Simulation summary

With PBEsol, we obtain for the (010) surface of beta-FeB (Pnma) (7.4 Å film) a magnetic moment of 0.59 μB per atom.
With PBEsol, we obtain for a (100) slab of orthorhombic ordered Ge$_{0.5}$Si$_{0.5}$O$_2$ (Cmmm) (slab thickness = 9.1 Å) a surface energy of 1.39 J/m².
Calculations on a neutral In vacancy in CuPt-ordered InGaSb2 (R3m) (28-atom cell) with PBE yield a mean outward shift of the defect site's first shell of neighbours of -0.441 Å and a largest shift of a host atom of 0.530 Å.
Calculations on rhombohedral BiGaO$_3$ (R3c) with MACE-MPA-0 (machine-learned potential) yield a formation energy of -1.66 eV per atom.
With PBE, we obtain for monoclinic ordered NbAs$_{0.75}$P$_{0.25}$ (C2) a lattice constant a of 4.868 Å, a lattice constant b of 11.66 Å, a lattice constant c of 4.867 Å, a density of 7.541 g/cm³, a mean distance to the nearest neighbour of 2.590 Å and a β of the conventional cell of 90.31 °.
Calculations on a 2D sheet of monoclinic MnNiCl$_2$I$_2$ (Cm) (1-layer-thick film) with rev-vdW-DF2 (remark: doubtful) yield a work function of 5.76 eV.
With rSCAN, we obtain for Mo7W (Im-3m) a density of states within about 0.4 eV of the Fermi level of 0.595 states/eV per atom.
Calculations on orthorhombic ordered HfSi$_{0.5}$Ge$_{0.5}$O$_4$ (Immm) with PBEsol yield a mean distance from Ge to its 6 nearest neighbours of 1.941 Å.
With SevenNet-0 (machine-learned potential), we obtain for orthorhombic ordered In$_{0.5}$Ga$_{0.5}$N (Pmc2$_1$) a volume of 13.8 Å³ per atom.
Calculations on a neutral Bi vacancy ($\mathrm{V_{Bi}}$) in rhombohedral dibismuth tritelluride (Bi$_2$Te$_3$) (R-3m) (Bi-rich chemical potentials, 35 atoms per supercell, biaxial ε$_∥$ = +1% in (0001)) with SevenNet-0+D3(BJ) (machine-learned potential) yield a formation energy of 1.41 eV.
With PET-MAD-S 1.6 (machine-learned potential), we obtain for In-site Sn ($\mathrm{Sn_{In}}$) in trigonal Sc$_2$InN$_3$ (P-3m1) (on 1 of 8 sublattice sites) a substitution energy of 0.20 eV.
With PBEsol, we obtain for a (001) slab of B11 TiCu (slab thickness = 17.8 Å) a work function of 4.19 eV.
With HSE06, we obtain for a (11-20) slab of trigonal ordered In$_{0.5}$Al$_{0.5}$As$_{0.5}$Sb$_{0.5}$ (P3m1) (slab thickness = 8.6 Å) a calculated band gap of 1.83 eV.
With PBE, we obtain for the (010) surface of TiPdSi2 (Pmc21) (9.5 Å film) a work function of 4.63 eV.
With rigid-ion Morse (force field), we obtain for a (110) slab of tetragonal zirconium(IV) silicate (ZrSiO$_4$) (I4$_1$/amd) (slab thickness = 7.1 Å) a surface energy of 2.28 J/m².
With HSE06, we obtain for a neutral Hg-on-Cd antisite ($\mathrm{Hg_{Cd}}$) in trigonal ordered Cd$_{0.5}$Hg$_{0.5}$Se$_{0.5}$Te$_{0.5}$ (P3m1) (36-atom supercell) a calculated widest gap near the Fermi level of 0.203 eV and a calculated gap between filled and empty levels of 0.203 eV.
With PBEsol, we obtain for Li-site Pb ($\mathrm{Pb_{Li}}$) in hexagonal RbLiO (P6$_3$/mmc) (on 1 of 8 sublattice sites) a largest spin moment on one atom of 0.577 μB.
With PBEsol, we obtain for In-site Pb ($\mathrm{Pb_{In}}$) (site 3 of 3) in rhombohedral ordered In$_{0.6}$Ga$_{0.2}$Al$_{0.2}$P (R3m) (with 16.7% lead) a calculated gap between filled and empty levels of 0.000 eV.
Calculations on a (101) slab of tetragonal Ni$_3$Zn$_2$Al (P4/mmm) (slab thickness = 8.0 Å) with PBE yield a surface energy of 1.79 J/m².
Calculations on a (100) slab of byströmite (magnesium antimonate) (slab thickness = 4.7 Å) with r2SCAN yield a mean distance to the nearest neighbour of 1.926 Å, a distance between the film's outermost nuclei of 4.452 Å and a shortest distance between two atoms of 1.859 Å.
With r2SCAN, we obtain for a (010) slab of orthorhombic TiVO$_4$ (Cmmm) (slab thickness = 6.4 Å) a magnetic moment of 0.17 μB per atom.
Calculations on rhombohedral InScAlGaO$_6$ (R3) with SevenNet-0 (machine-learned potential) yield a formation energy of -2.48 eV per atom.
With PW91, we obtain for tetragonal MnFePdNi (P4mm) a density of states within about 0.2 eV of the Fermi level of 0.647 states/eV per atom, a mean Fermi velocity of 3.778 10⁵ m/s, a spin polarisation near the Fermi level of -53.16 % and a largest spin moment on one atom of 3.665 μB.
Calculations on hexagonal As1 Br2 K1 Sn2 (P-6m2, no. 187) with PBE yield a shear modulus (Hill average) of 12.26 GPa, a Young's modulus (Hill average) of 31.99 GPa, an elastic constant C11 of 38.37 GPa, an elastic constant C12 of 21.30 GPa, an elastic constant C13 of 18.13 GPa and an elastic constant C33 of 55.63 GPa.